We ran RPBE on O vacancy in the vicinity of the a-SiO2/a-Al2O3 interface (0.9 Å into the amorphous SiO2 from interface 1, total charge 0, reaction: Si-Si + H2O → Si-OH + H-Si) (remark: one path at one site in one model; an end point may not be fully relaxed; the path dips below its end; the products have a lower arrangement; not checked against measurements) and found that its energy of the final state relative to the neutral site alone and H2O in the gas is 1.27 eV.
When a regular Si-N bond near the interface of Si3N4 on the polar faces of Al0.25Ga0.75N (1.1 Å into the amorphous Si3N4 from interface 2, the N face, (000-1), of Al0.25Ga0.75N against Si3N4, total charge 0, reaction: Si-N + H2O → Si-OH + H-N) is calculated with RPBE (remark: one path at one site in one model; the bonds that change differ from those named; an end point may not be fully relaxed; may include a change elsewhere in the stack; the path dips below its end; not checked against measurements), the energy of the final state relative to the neutral site alone and H2O in the gas is 1.18 eV.
When a regular Al-O bond near the interface of Al2O3 on Si(001) (1.8 Å into the amorphous Al2O3 from interface 1, the upper (001) face of Si against Al2O3, total charge 0, reaction: Al-O + H2O → Al-OH + H-O) is calculated with HSE06 (remark: one path at one site in one model; an end point may not be fully relaxed; not checked against measurements), the energy of the final state relative to the neutral site alone and H2O in the gas is -0.28 eV.